Computed values

orthorhombic PbCu2SiS4 (Ama2, no. 40) was studied in hybrid DFT (HSE06), where its theoretical least direct gap equals 2.35 eV.